crystal & case & method & remark & per-cell reduction in infrared intensity I$_{IR}$, from peak height as a single-line equivalent [km/mol] \\
\hline
α-cristobalite SiO$_2$(101) slab bearing 4.9 single silanols (≡Si-OH) per square nanometer of surface & loss peak (mostly the free O-H stretch of hydrogen-bonded OH2 bonded to Mg) in the infrared difference spectrum (after less before, reacting groups only, field normal to the surface, 20 cm-1 line width) of the step Mg-O-H* + Hf(NMe2)4 → Mg-O-Hf(NMe2)3* + HNMe2 (earlier: MgCp2 binds at O-H and loses Cp as CpH, then H2O replaces the grafted group's Cp with OH, releasing CpH), lateral cell size 1.6 nm² & r2SCAN+rVV10 & not checked against measurements; other bonds also changed, which the equation doesn't show; the product may have lower forms & 36 \\